First-principles data

Task: estimate the r2SCAN molecular dynamics result for the recoil ejection of GeH from the surface of Ge(100)-(2×1) surface with all dimers doubly occupied by H (one per dimer atom) (kick 25° from the outward normal at a random open azimuth to the group GeH as a whole, which has 3 Ge-Ge bonds to the surface and whose Ge lies 1.45 Å below the highest atom, 1.28 nm² cell at 0 K, one trajectory after a recoil of 7.703 eV).
Answer: kinetic energy of the GeH along the normal (at 13.2 fs) 5.45 eV, kinetic energy of the GeH along the normal (at 28.33 fs) 3.59 eV, kinetic energy of the GeH along the normal (at 45.68 fs) 2.19 eV, kinetic energy of the GeH along the normal (at 69.37 fs) 1.38 eV, kinetic energy of the GeH along the normal (at 99.1 fs) 0.87 eV and kinetic energy of the GeH along the normal (at 134.16 fs) 0.66 eV